DFT results

[RPBE] bcc W/fcc Ir heterointerface with W(110) ∥ Ir(111) as the contact planes, listed from the bottom up, matched at 14:15 surface cells, strained by up to 1.4%, each crystal's close-packed rows turned from the last one's by 11° (remark: the same calculation in r2SCAN missed its lab check; an idealized interface): Wad of the W/Ir interface with W below = 4.75 J/m^2
[GGA-PBEsol] bcc Mo(110) / I4/mmm Al4Ca(100) junction, listed from the bottom up, matched at 21:3 surface cells, strained by up to 0.8%, each crystal's close-packed rows turned from the last one's by 9° (remark: the same calculation in r2SCAN missed its lab check; an idealized interface): work of adhesion of Al₄Ca on Mo = 3.29 J/m^2
[r²SCAN] the hcp Ru(0001) / C11b WSi2(110) junction, listed from the bottom up, matched at 3:1 surface cells, strained by up to 2%, close-packed rows parallel (remark: this method missed its lab check; an idealized interface): work of adhesion of WSi₂ on Ru = 4.95 J/m^2
[r²SCAN] coincidence interface of tetragonal MoSi2(110) with Ru(0001), matched at 7:19 surface cells, rotated by 4.2°, Ru strained by 1.6% and 1.3% (remark: this method missed its lab check; an idealized interface): work of adhesion per unit area = 4.24 J/m^2
[r²SCAN] hcp Ti(0001) / C11b MoSi2(110) junction, listed from the bottom up, matched at 7:3 surface cells, strained by up to 0.5%, each crystal's close-packed rows turned from the last one's by 19° (remark: this method missed its lab check; an idealized interface): work of adhesion of MoSi₂ on Ti = 3.99 J/m^2
[vdW-DF-cx] the fcc Rh(111) / one sheet of 2H-MoS2 / fcc Rh(111) junction, listed from the bottom up, matched at 4:3:4 surface cells, strained by up to 1.3%, each crystal's close-packed rows turned from the last one's by 30° then 30°, the two leads twinned, taking the sheet's zigzag rows (remark: the same calculation in r2SCAN missed its lab check; an idealized interface): work of adhesion (between the 2H-MoS2 and the upper Rh) = 1.72 J/m²
[r²SCAN] bcc-Mo(110)/B1-TaN(001)/bcc-Mo(110) trilayer with 4 atomic layers of TaN, listed from the bottom up, matched at 7:5:7 surface cells, strained by up to 0.9%, each crystal's close-packed rows turned from the last one's by 9° then 9° (remark: this method missed its lab check; an idealized interface): interface work of adhesion, TaN/top Mo = 3.47 J/m^2
[GGA-PBEsol] fcc Rh(111) / Si-terminated fluorite NiSi2(111) junction, listed from the bottom up, matched at 13:7 surface cells, strained by up to 2%, each crystal's close-packed rows turned from the last one's by 5° (remark: the same calculation in r2SCAN missed its lab check; an idealized interface): work of adhesion of NiSi₂ on Rh = 4.02 J/m^2